DFT results

Within r2SCAN ΔSCF on r2SCAN+rVV10 geometries, a surface Ru atom (bonded to H and 9 Ru, and to C of the adsorbate; level with the adsorbate-free surface's top heavy atom) beside intact adsorbed CpH on bare Ru(0001) surface (adsorption density 0.99 nm⁻²) (remark: its lab check passed, but had no case like this) is found to have a Ru 3d5/2 core-level binding energy (CLBE, Fermi-level reference, aligned to one measured peak) of 279.71 eV, a Ru 3d5/2 binding energy shift relative to the substrate peak of -0.29 eV, an initial-state component of the Ru 3d5/2 binding energy shift with respect to the substrate line of -0.24 eV and a final-state contribution to the Ru 3d5/2 core-level shift relative to the substrate peak of -0.05 eV.